tetragonal Mg₄AuZn (I422, no. 97); r2SCAN; quadrupole coupling size (Au): 133 MHz; highest NQR line (Au): 66.4 MHz
hexagonal Sc₃Au₂Ga₃ (P6̄2m, no. 189); r2SCAN; field gradient Vzz (Au): 10.3 ×10²¹ V/m²; field gradient's asymmetry (Au): 0.00